Simulation summary

A Sr-for-Ca substitution (SrCa) in CaCu$_4$In intermetallic (space group F$\bar{4}$3m) (1 in 4) was studied in r²SCAN, where its mean density of states in a window of roughly ±0.4 eV centred on E$_F$ equals 0.417 states/eV per atom.
Ba$_2$PtZn$_3$Ga$_4$ intermetallic (space group P$\bar{4}$m2) was studied in r²SCAN, where its mean density of states in a window of roughly ±0.4 eV centred on E$_F$ equals 0.437 states/eV per atom.
A neutral O vacancy (VO) (site 2 of 5) in yttrium tungsten oxide (Y$_3$WO$_7$) (space group C222$_1$) (44-atom cell) was studied in GGA-PBEsol, where its mean density of states in a window of roughly ±0.4 eV centred on E$_F$ equals 0.053 states/eV per atom.
A Zn-for-Mo substitution (ZnMo) (site 1 of 2) in molybdenum nitride (MoN) (space group P6$_3$/mmc) (1 in 16) was studied in r²SCAN, where its mean density of states in a window of roughly ±0.4 eV centred on E$_F$ equals 0.354 states/eV per atom.
Within r2SCAN+rVV10, a Mo-for-Fe substitution (MoFe) in ScMnFe$_4$ intermetallic (space group F$\bar{4}$3m) (25% Mo) (remark: doubtful) is found to have a mean density of states in a window of roughly ±0.4 eV centred on E$_F$ of 0.666 states/eV per atom, a spin polarisation in the vicinity of the Fermi level of -4.53 %, a total magnetization of the cell of 8.048 μ_B and a max. atomic spin moment m$_s$ of 3.719 μ_B.
ScCoZn intermetallic (space group P31m) was studied in r²SCAN, where its mean density of states in a window of roughly ±0.4 eV centred on E$_F$ equals 0.735 states/eV per atom.
Within GGA-PBEsol, calcium bismuth ruthenium oxide (CaBi$_2$RuO$_6$) (space group R3) is found to have a mean density of states in a window of roughly ±0.4 eV centred on E$_F$ of 0.366 states/eV per atom, a spin polarisation in the vicinity of the Fermi level of -68.73 % and a max. atomic spin moment m$_s$ of 1.135 μ_B.
Within r²SCAN, a neutral In-on-W antisite (InW) in Ti$_4$WIn$_3$ intermetallic (space group P4/mmm) (32-atom cell) is found to have a mean density of states in a window of roughly ±0.4 eV centred on E$_F$ of 0.701 states/eV per atom.
A neutral Hf vacancy (VHf) (site 2 of 2) in titanium hafnium niobium oxide (TiHf$_2$NbO$_8$) (space group P1) (36-atom cell) was studied in r²SCAN, where its mean density of states in a window of roughly ±0.4 eV centred on E$_F$ equals 0.003 states/eV per atom, its total magnetization of the cell equals 1 μ_B and its max. atomic spin moment m$_s$ equals 0.545 μ_B.
Within r2SCAN+rVV10, a Si-for-Ge substitution (SiGe) in Ca$_3$GeN (space group Pm$\bar{3}$m) (1 in 8) is found to have a mean density of states in a window of roughly ±0.4 eV centred on E$_F$ of 0.638 states/eV per atom.
Within rVV10, Zr$_4$Ag$_3$Pd$_5$Sn$_4$ intermetallic (space group P$\bar{4}$3m) is found to have a mean density of states in a window of roughly ±0.4 eV centred on E$_F$ of 0.362 states/eV per atom.
A neutral Sn-on-Se antisite (site 3 of 8) in TiSn2PtSe8 (space group P1) (24-atom cell) was studied in vdW-DF2, where its mean density of states in a window of roughly ±0.4 eV centred on E$_F$ equals 0.310 states/eV per atom.
Within HSE, V substituting for Ti in Ti3N (space group R-3c) (1 in 24) is found to have a mean density of states in a window of roughly ±0.4 eV centred on E$_F$ of 0.472 states/eV per atom.
Within HSE, MgCeSn$_2$ intermetallic (space group I$\bar{4}$2m) is found to have a mean density of states in a window of roughly ±0.4 eV centred on E$_F$ of 0.212 states/eV per atom, a spin polarisation in the vicinity of the Fermi level of 5.97 % and a max. atomic spin moment m$_s$ of 0.989 μ_B.
A neutral Ge vacancy (VGe) (12-fold site) in hafnium germanide (Hf$_{10}$Ge$_7$) (space group P$\bar{3}$1m) (34-atom cell) was studied in r²SCAN, where its mean density of states in a window of roughly ±0.4 eV centred on E$_F$ equals 0.597 states/eV per atom.
Au3Cu4 (space group Fmmm) was studied in r²SCAN, where its mean density of states in a window of roughly ±0.4 eV centred on E$_F$ equals 0.270 states/eV per atom.